crystal; case; theory; remark; ⁷¹Ga quadrupole coupling constant (C_Q) [MHz]; asymmetry parameter η of the electric field gradient tensor
reduced-density amorphous InGaZnO₄ (ρ = 5.24 g cm⁻³); "Ga atom (neighbours O at 1.83, 1.85 and 1.90 Å; H at 1.60 Å; nearest metal Zn at 3.13 Å; 1.6 Å from the defect) at an O vacancy holding one H (charge +1; as H on metal; the missing O was bonded to 2 In, 1 Ga and 1 Zn; nearest metals Ga at 1.8 Å, Zn at 2.0 Å, In at 2.5 Å, In at 3.1 Å and In at 3.7 Å)"; HSE06 on r2SCAN geometries; "such values missed their lab check; a learned potential made the glass"; -19.8; 0.80